First-principles data

At the r2SCAN level, the 13 O atoms (those within 4 Å of the defect) at an O vacancy (charge 0; the missing O was bonded to 4 In; nearest metals In at 1.5 Å, In at 2.2 Å, In at 2.2 Å, In at 2.5 Å and In at 3.7 Å) in a-In-Ga-O (cation ratio In:Ga = 3:1) (remark: not checked against measurements; a learned potential made the glass) shows a mean initial-state O 1s binding-energy shift (relative to the same atoms without the defect) of 0.14 eV.

According to r2SCAN, the 10 O atoms (those within 4 Å of the defect) at an O vacancy (charge +2; the missing O was bonded to 1 Ga and 3 Zn; nearest metals Zn at 2.1 Å, Zn at 2.3 Å, Zn at 2.5 Å, Ga at 3.1 Å and Zn at 3.3 Å) in a-Ga-Zn-O (cation ratio Ga:Zn = 1:2) (remark: not checked against measurements; a learned potential made the glass; includes a lasting rearrangement of the glass; without the cell's charged background, about 0.2 eV higher per unit of positive charge) has a mean initial-state O 1s binding-energy shift (relative to the same atoms without the defect) of 0.36 eV.

At the PBEsol on HSE06 geometries level, the model's 2 O atoms bonded to two Hf and one Ga in the amorphous HfO2 in a stack of a-HfO₂/a-In₃GaZn₂O₈ stack (remark: atoms' shifts narrowly missed their lab check; one small model of the interface) shows a mean initial-state O 1s binding-energy shift (relative to the mean line inside the amorphous HfO2) of 0.30 eV, a lowest initial-state O 1s binding-energy shift (relative to the mean line inside the amorphous HfO2) of 0.13 eV and a highest initial-state O 1s binding-energy shift (relative to the mean line inside the amorphous HfO2) of 0.47 eV.

According to r2SCAN, the 11 non-hydroxyl O atoms (those within 4 Å of the defect) at interstitial H (charge +1; as a hydroxyl; nearest metals Zn at 2.5 Å, In at 2.6 Å, In at 2.6 Å, In at 3.3 Å and Zn at 3.4 Å) in amorphous oxide with a metal composition of In:Ga:Zn = 4:1:1 (remark: not checked against measurements; a learned potential made the glass; without the cell's charged background, about 0.2 eV higher per unit of positive charge) has a mean initial-state O 1s binding-energy shift (relative to the same atoms without the defect) of 0.03 eV.

According to r2SCAN, the 12 non-hydroxyl O atoms (those within 4 Å of the defect) at interstitial H (charge +1; as a hydroxyl; nearest metals Ga at 2.3 Å, In at 2.4 Å, Ga at 2.5 Å, In at 2.7 Å and Ga at 2.8 Å) in a-In-Ga-O (cation ratio In:Ga = 1:5) (remark: not checked against measurements; a learned potential made the glass; without the cell's charged background, about 0.2 eV higher per unit of positive charge) has a mean initial-state O 1s binding-energy shift (relative to the same atoms without the defect) of 0.17 eV.

According to r2SCAN, the 11 O atoms (those within 4 Å of the defect) at an O vacancy holding one H (charge +1; as H on metal; the missing O was bonded to 1 In, 1 Ga and 1 Zn; nearest metals Ga at 1.7 Å, Zn at 1.8 Å, In at 2.3 Å, Zn at 3.4 Å and In at 3.5 Å) in amorphous oxide with a metal composition of In:Ga:Zn = 5:1:3 (remark: not checked against measurements; a learned potential made the glass; without the cell's charged background, about 0.2 eV higher per unit of positive charge) has a mean initial-state O 1s binding-energy shift (relative to the same atoms without the defect) of 0.15 eV.

According to r2SCAN, the 14 O atoms (those within 4 Å of the defect) at an O vacancy holding one H (charge -1; as H on metal; the missing O was bonded to 3 In and 1 Ga; nearest metals In at 1.9 Å, Ga at 2.1 Å, In at 2.1 Å, In at 2.6 Å and In at 3.3 Å) in a-In-Ga-O (cation ratio In:Ga = 2:1) (remark: not checked against measurements; a learned potential made the glass; the structure isn't a minimum in HSE06; it may ionize in a larger cell; metals trap two of the electrons, and in HSE06 such forms are almost never as stable as charge +1; without the cell's charged background, about 0.2 eV higher per unit of positive charge) has a mean initial-state O 1s binding-energy shift (relative to the same atoms without the defect) of -0.02 eV.

According to r2SCAN, the 11 O atoms (those within 4 Å of the defect) at an O vacancy (charge +2; the missing O was bonded to 2 In and 2 Zn; nearest metals Zn at 2.1 Å, In at 2.2 Å, In at 2.3 Å, Zn at 2.5 Å and Ga at 2.7 Å) in amorphous InGaZnO₄ quenched at 3 K/ps (remark: not checked against measurements; a learned potential made the glass; includes a lasting rearrangement of the glass; without the cell's charged background, about 0.2 eV higher per unit of positive charge) has a mean initial-state O 1s binding-energy shift (relative to the same atoms without the defect) of 0.18 eV.

At the r2SCAN level, the 13 O atoms (those within 4 Å of the defect) at an O vacancy (charge 0; the missing O was bonded to 2 In and 2 Ga; nearest metals Ga at 1.3 Å, In at 1.9 Å, In at 2.2 Å, Ga at 2.6 Å and Ga at 3.6 Å) in a-In-Ga-O (cation ratio In:Ga = 1:1) (remark: not checked against measurements; a learned potential made the glass) shows a mean initial-state O 1s binding-energy shift (relative to the same atoms without the defect) of -0.01 eV.

At the r2SCAN level, the 12 O atoms (those within 4 Å of the defect) at an O vacancy holding one H (charge +1; as H on metal; the missing O was bonded to 2 In and 2 Zn; nearest metals Zn at 2.2 Å, Zn at 2.3 Å, In at 2.3 Å, In at 2.6 Å and In at 3.0 Å) in a-In-Zn-O (cation ratio In:Zn = 2:1) (remark: not checked against measurements; a learned potential made the glass; without the cell's charged background, about 0.2 eV higher per unit of positive charge) shows a mean initial-state O 1s binding-energy shift (relative to the same atoms without the defect) of 0.12 eV.

According to r2SCAN, the 12 O atoms (those within 4 Å of the defect) at an O vacancy (charge +2; the missing O was bonded to 2 Ga and 1 Zn; nearest metals Ga at 2.0 Å, Ga at 2.1 Å, Zn at 2.5 Å, Ga at 3.6 Å and Zn at 3.7 Å) in a-Ga-Zn-O (cation ratio Ga:Zn = 5:1) (remark: not checked against measurements; a learned potential made the glass; without the cell's charged background, about 0.2 eV higher per unit of positive charge) has a mean initial-state O 1s binding-energy shift (relative to the same atoms without the defect) of 0.37 eV.

At the r2SCAN level, the 13 O atoms (those within 4 Å of the defect) at an O vacancy holding one H (charge -1; as H on metal; the missing O was bonded to 4 In; nearest metals In at 1.7 Å, In at 2.4 Å, In at 2.4 Å, In at 2.8 Å and Zn at 3.4 Å) in a-In-Zn-O (cation ratio In:Zn = 5:1) (remark: not checked against measurements; a learned potential made the glass; metals trap two of the electrons, and in HSE06 such forms are almost never as stable as charge +1; without the cell's charged background, about 0.2 eV higher per unit of positive charge) shows a mean initial-state O 1s binding-energy shift (relative to the same atoms without the defect) of -0.03 eV.